First-principles data

According to HSE06 on r²SCAN geometries, an O atom (bonded to 2 In and 1 Zn; 3.49 Å from the defect) at an O vacancy holding one H (charge -1; as H on metal; the missing O was bonded to 1 In and 3 Zn; nearest metals In at 1.6 Å, In at 1.8 Å, Zn at 2.0 Å, Zn at 3.6 Å and In at 3.9 Å) in a-InGaZnO4 cooled at a rate of 270 × 10¹² K/s (remark: such values missed their lab check; a learned potential made the glass; metals trap two of the electrons, and in HSE06 such forms are almost never as stable as charge +1; includes a lasting rearrangement of the glass) has a nuclear quadrupole coupling constant C_Q of ¹⁷O of 5.68 MHz.